We ran DFT-HSE06 on the P(O) defect (site 1 of 3) in Mg₅ZnO₆ (space group R32) (1 in 24) and found that its computed E_LUMO − E_HOMO is 1.557 eV, its total magnetic moment per cell is 1 μ_B and its largest single-site spin moment (m_max) is 0.334 μ_B.

We ran DFT (LDA) on Ga2AsSb (space group Pmn21) and found that its computed E_LUMO − E_HOMO is 0.025 eV.

We ran DFT-r2SCAN on In5Al2N2P5 (space group Imm2) and found that its computed E_LUMO − E_HOMO is 0.185 eV.

We ran DFT (LDA) on In₂MnZr₂S₆ (space group C2/m) (remark: not the ground state) and found that its computed E_LUMO − E_HOMO is 0.172 eV.

When a neutral As vacancy (site 5 of 5) in In5AlAs5Sb (space group P3m1) (36-atom cell) is calculated with DFT (LDA), the computed E_LUMO − E_HOMO is 0.000 eV.

When the Pt(Li) defect in Na₂Li₂RuO₄ (space group C2/m) (1 in 6) is calculated with DFT-HSE06 (remark: not the ground state), the computed E_LUMO − E_HOMO is 0.922 eV, the total magnetic moment per cell is 7 μ_B and the largest single-site spin moment (m_max) is 1.594 μ_B.

We ran DFT-HSE06 on the Liᵢ⁰ defect in PbVAsO₆ (space group P312) (27-atom cell) and found that its computed E_LUMO − E_HOMO is 0.076 eV, its total magnetic moment per cell is 1 μ_B and its largest single-site spin moment (m_max) is 0.385 μ_B.

We ran DFT-r2SCAN on the Br(N) defect (site 2 of 2) in Ti₄AlN₃ MAX phase (4.17% Br) (remark: doubtful: the moment doesn't fit the electron count, so bands are partly filled on this k-mesh) and found that its computed E_LUMO − E_HOMO is 0.000 eV.

When Rb2PdCl3I (space group Amm2) is calculated with PBE0, the computed E_LUMO − E_HOMO is 3.032 eV.

We ran DFT-r2SCAN on the Ga(Ge) defect in RbGeFBr₂ (space group P2₁/m) (1 in 6) and found that its computed E_LUMO − E_HOMO is 1.489 eV.

When a neutral In vacancy (site 8 of 8) in In4P3As (space group Pm) (32-atom cell) is calculated with PBEsol+D3(BJ), the computed E_LUMO − E_HOMO is 0.000 eV.

When Fe substituting for V in CaV2O5 (space group Pmmn) (1 in 8) is calculated with DFT-HSE06 (remark: not the ground state), the computed E_LUMO − E_HOMO is 1.742 eV, the total magnetic moment per cell is 11 μ_B and the largest single-site spin moment (m_max) is 3.866 μ_B.

We ran r²SCAN+rVV10 on the Ru(Fe) defect in Ac₂FeN₃ (space group Immm) (1 in 6) and found that its computed E_LUMO − E_HOMO is 0.157 eV.

When BaZnPb (space group P6₃/mmc) is calculated with optB88-vdW, the computed E_LUMO − E_HOMO is 0.000 eV.

We ran DFT-HSE06 on the Sb(Hg) defect in Mg₂CdHgSe₄ (space group P1) (1 in 4) and found that its computed E_LUMO − E_HOMO is 0.984 eV, its total magnetic moment per cell is 1 μ_B and its largest single-site spin moment (m_max) is 0.492 μ_B.

We ran DFT-HSE06 on a neutral Cr interstitial in AgCrTiS4 (space group P2/m) (28-atom cell) and found that its computed E_LUMO − E_HOMO is 0.599 eV, its total magnetic moment per cell is 18 μ_B and its largest single-site spin moment (m_max) is 3.705 μ_B.